## UOs$_{2}$ [P6$_{3}$/mmc]
r2SCAN results
n(U 6d) per atom summed over filled states: 2.9
mean energy of the filled uranium 6d states measured from the Fermi level: -3.17 eV
n(U 5f) per atom summed over filled states: 2.9
mean energy of the filled uranium 5f states measured from the Fermi level: -0.90 eV
n(Os 5d) per atom summed over filled states: 6.8
mean energy of the filled osmium 5d states measured from the Fermi level: -3.11 eV

## RbK2HgF6 [P21/c]
r²SCAN shifted to the HSE06 gap results
calculated energy difference ΔE (absorption onset minus band gap): 0.01 eV
direct absorption edge (α = 10 μm⁻¹): 3.87 eV
absorption coefficient at 589 nm from direct transitions: 0.00 per μm
ideal PCE at 0.5 μm absorber thickness (direct transitions only): 12.6 %

## Pd$_{2}$InSb [P$\bar{6}$m2], Mössbauer hyperfine parameters of 121Sb
r2SCAN results
Sb isomer shift relative to InSb: -0.26 mm/s
e²qQ for Sb: -1.75 mm/s
EFG V$_{zz}$ (Sb): 4.00 ×10²¹ V/m²
antimony electric field gradient (EFG) asymmetry parameter: 0.00

## C$_{8}$H$_{18}$N$_{2}$O$_{4}$ [C2/m]
HSE06 results
calculated direct gap E$_{g}$^dir: 6.84 eV
calculated band gap in the presence of spin-orbit coupling: 6.74 eV